We ran a mean-field microkinetic model on r2SCAN+rVV10//rev-vdW-DF2 (worse than guessing on published processes) on three-reactant thermal ALD of ruthenium on the Ru(0001) facet, with a Ru(CH2CHCHCH2)(CO)3 dose, then an O2 dose, then a H2 dose (doses: 10 Pa for 2 s then 100 Pa for 10 s then 100 Pa for 10 s, with 5 s purges) (remark: this model missed its lab check; the precursor already loosens a ligand as it lands; the model has no sink for the precursor's carbon, so any that stays limits growth; self-limited growth) and found that its net growth per cycle (GPC) of Ru at 200 °C is 3.7 atoms/nm², its net growth per cycle (GPC) of Ru at 300 °C is 4.0 atoms/nm² and its net growth per cycle (GPC) of Ru at 400 °C is 4.0 atoms/nm². When thermal ALD of RuSi on Ru/Si-terminated CsCl-type RuSi(110) from Ru(acac)3, then SiH4, then H2 (doses: 10 Pa for 2 s then 100 Pa for 10 s then 100 Pa for 10 s, with 5 s purges, acac: acetylacetonate) is calculated with a mean-field microkinetic model on rev-vdW-DF2 (worse than guessing on published processes) (remark: this model missed its lab check; the model has no sink for the precursor's carbon, so any that stays limits growth; saturation is unsure, as dense layers rebuild the surface; self-limited growth, off the film's composition), the net growth per cycle (GPC) of Ru at 400 °C is 0.23 atoms/nm² and the net growth per cycle (GPC) of Si at 400 °C is 0.35 atoms/nm².